DFT results

With r2SCAN, we obtain for V_Co⁰ (14-fold site) in RuCo₂Ni₃Al₆ (space group #107) (24 atoms per supercell, pure elements as reference) an energy of formation of 1.0 eV.

With vdW-DF-cx, we obtain for V_Nb⁰ (site 1 of 2) in Nb₆C₃N (space group #146) (40 atoms per supercell, pure elements as reference) (remark: doubtful: it includes the strain energy of another functional's geometry) an energy of formation of 4.7 eV.

Calculations on V_Bi⁰ (site 2 of 2) in Sc₅SbBi₄ (space group #71) (30 atoms per supercell, pure elements as reference) with r2SCAN+SOC (remark: doubtful: it includes the strain energy of another functional's geometry) yield an energy of formation of 3.0 eV.

With SG4, we obtain for a neutral Ti vacancy (site 1 of 3) in Ti5O (space group C2/c) (36-atom cell, Ti-rich) (remark: doubtful: it includes the strain energy of another functional's geometry) an energy of formation of 2.9 eV.

Calculations on In_Sb⁰ (next to 2 Ga and 2 In) in InGaAsSb (space group #8) (36 atoms per supercell, pure elements as reference) with r2SCAN+rVV10 yield an energy of formation of 1.3 eV.

With HSE06, we obtain for V_S⁰ (next to 2 Cd and 2 Pb) in PbCd₅S₃Se₃ (space group #8) (36 atoms per supercell, pure elements as reference) an energy of formation of 2.1 eV.

With PBEsol, we obtain for Cu_Sc⁰ in YSc₂Cu (space group #63) (32 atoms per supercell, pure elements as reference) an energy of formation of 0.4 eV.

With BEEF-vdW, we obtain for Bᵢ⁰ in Zr₄PN₂ (space group #63) (28 atoms per supercell, pure elements as reference) (remark: doubtful: it includes the strain energy of another functional's geometry) an energy of formation of 1.1 eV.